Simulation summary

## Te diffusion along the Σ5(210)[001] STGB in fcc Ag
r2SCAN results
remark: this method missed its lab check
relative energy of substitutional Te, referenced to the most stable Te state there: 0.00 eV
excess energy of the Te_Ag–V_Ag defect complex over the most favorable Te state there: 0.18 eV
energy penalty for Te as an interstitial or interstitialcy relative to its most stable state there: 0.18 eV